{"formula": "silicon dioxide", "case": "thin film exposing the (0001) face, about 7 Å thick", "xc": "HSE06@PBE", "theoretical energy band gap [eV]": 5.32}
{"formula": "CsKAgInCl₆", "sg": "F4̄3m", "xc": "DFT (LDA)", "remark": "doubtful", "harmonic mean of the directional hole effective masses [m_e]": 0.547}
{"formula": "AgIr", "sg": "P4/mmm", "xc": "DFT-PBEsol", "remark": "doubtful", "maximum local spin moment [μB]": 0.327}
{"formula": "monoclinic ZrO2", "sg": "P21/c", "case": "(001) surface, 5.2 Å film", "xc": "DFT-PBEsol", "valence band maximum below the vacuum level [eV]": 7.13}